Simulation summary

bare RuAl (110) substrate, surface Ru atom (bonded to H, 6 Al and 4 Ru, and to C and In of the adsorbate; 0.2 Å above the adsorbate-free surface's top heavy atom; one of 2 alike) beside intact adsorbed InMe3, adsorbate coverage of 1.00 per nm² by r²SCAN+rVV10 (remark: at best metastable, as a reacted form is lower) -> bond length Ru-In (to the adsorbate) 3.00 Å